First-principles data

A (100)-oriented surface of titanium monosilicide in Cmmm, #65 (14.5 Å slab) was studied in RPBE (remark: doubtful: it includes the strain energy of another functional's geometry), where its surface energy equals 1.39 J/m2.
A (001)-oriented surface of anosovite-type tantalum(V) nitride (10.2 Å slab) was studied in DFT-PBEsol, where its surface energy equals 1.90 J/m2.
CuPt-ordered InGaAs2 in R3m was studied in DFT-PBEsol, where its lattice constant a equals 4.160 Å and its lattice constant c equals 20.44 Å.
Within PBE+D3(BJ), the (010) surface of Mg3ZnO4 in C2/m (4.5 Å film) is found to have an electron affinity of 3.74 eV.
MgCdZnO3 in Cm, #8 was studied in SevenNet-0 (machine-learned potential), where its shear modulus (Hill average) equals 32.49 GPa, its Young's modulus (Hill average) equals 88.85 GPa, its Poisson's ratio (Hill average) equals 0.367, its longitudinal speed of sound in a polycrystal equals 5.547 km/s, its transverse speed of sound in a polycrystal equals 2.540 km/s and its elastic Debye temperature equals 355.8 K.
AlCo3 in Pm-3m was studied in DFT-PBEsol (remark: doubtful), where its energy of formation equals -0.16 eV/atom.
Ge substituting for P (GeP) (next to 3 Al and 1 Ga) in Ga2AlP2As in P3m1, #156 (1 out of 8) was studied in SCAN (remark: doubtful: it includes the strain energy of another functional's geometry), where its substitution energy equals 2.27 eV.
A (010)-oriented surface of Ba2InBi in Amm2, #38 (10.6 Å slab) was studied in DFT-PBE, where its density of states within about 0.2 eV of the Fermi level equals 1.019 states/eV per atom.
The (001) surface of B20 CoSi in P213 (6.6 Å film) was studied in DFT-PBEsol, where its surface energy equals 2.23 J/m2.
Within DFT-PBE, TiMoSi4 in F222, #22 is found to have a lattice constant a of 4.692 Å, a lattice constant b of 8.286 Å, a lattice constant c of 8.562 Å, a density of 5.112 g/cm³, a mean distance to the nearest neighbour of 2.517 Å and a shortest distance between two atoms of 2.495 Å.
The neutral Ti vacancy (VTi) in L12 TiRh3 (32-atom host supercell, Ti-rich regime) was studied in DFT-PBEsol, where its defect formation energy equals 5.12 eV.
Within DFT-PBEsol, Ag2SnTe3 in Imm2, #44 is found to have an energy of formation of -0.08 eV/atom.
A (001)-oriented surface of Pd2Ni3 in C2/m, #12 (10.9 Å slab) was studied in DFT-PBEsol (remark: doubtful: it includes the strain energy of another functional's geometry), where its surface energy equals 2.43 J/m2.
Al substituting for Si (site 2 of 3) in SnSi2Ge3 in Cm (1 in 12) was studied in RPBE, where its calculated gap between filled and empty levels equals 0.000 eV.
TaNbO5 in P2_1/m, #11 was studied in MACE-MPA-0 (machine-learned potential), where its volume equals 14.4 Å³/atom.
Within DFT-PBE, a film with its surfaces parallel to the (111) planes of MnPt3 (thickness of about 9 Å, with substitution of the outermost Mn by Mo) is found to have a density of states within about 0.2 eV of the Fermi level of 0.786 states/eV per atom, a spin polarisation near the Fermi level of 11.83 % and a largest spin moment on one atom of 3.862 μB.